| formula | case | theory | remark | C_Q(¹⁷O) [MHz] | ηQ |
|---|---|---|---|---|---|
| InGaZnO4 quenched into the amorphous state at 3 K ps⁻¹ | O atom (bonded to 2 In, 1 Ga and 1 Zn; 3.26 Å from the defect) at an O vacancy (charge 0; the missing O was bonded to 1 In, 1 Ga and 2 Zn; nearest metals In at 1.5 Å, Ga at 1.8 Å, Zn at 2.2 Å, Zn at 2.7 Å and Ga at 3.5 Å) | DFT (r2SCAN) | such values missed their lab check; a learned potential made the glass; includes a lasting rearrangement of the glass | 1.45 | 0.85 |